amorphous InGaZnO4 with a low mass density of 5.24 g cm⁻³, O atom (bonded to 1 In and 2 Zn; to 1 In, 1 Ga and 2 Zn without the defect; 3.12 Å from the defect) at an O vacancy (charge 0; the missing O was bonded to 1 In, 2 Ga and 1 Zn; nearest metals Zn at 1.7 Å, Ga at 1.8 Å, Ga at 1.9 Å, In at 2.5 Å and Zn at 3.7 Å); HSE06 on r2SCAN geometries (remark: such values missed their lab check; a learned potential made the glass); electric quadrupole coupling constant C_Q of the O-17 nucleus 5.13 MHz